Calculated properties

DFT (r2SCAN) run on ZrGe2 contact to GaP (100) finished: energy per unit interface area = 0.349 J m-2
DFT (r2SCAN) run on Nb contact to AlGaSb2 (001) finished: energy per unit interface area = 0.494 J m-2